DFT results

When TaNi4P2 (P42/mnm) is calculated with DFT-r2SCAN, the unscreened Drude ħω_p is 2.81 eV, the lowest of the three principal unscreened plasma energies is 2.71 eV, the energy of the lowest-lying plasmon is 22.48 eV, the solar-weighted absorptance of an optically thick sample is 44 %, the luminous transmittance of a 10 nm thick film is 30 % and the energy width ΔE of the hyperbolic window is 0.00 eV.
When LiLaSnTe3 (P21/m) is calculated with r2SCAN+rVV10, the 5d orbital population per La atom (occupied states) is 1.9, the 4f orbital population per La atom (occupied states) is 0.2, the La 4f-band center vs. VBM (occupied states) is -1.68 eV, the 5s orbital population per Sn atom (occupied states) is 1.9, the Sn 5s-band center vs. VBM (occupied states) is -5.92 eV and the 5p orbital population per Sn atom (occupied states) is 1.9.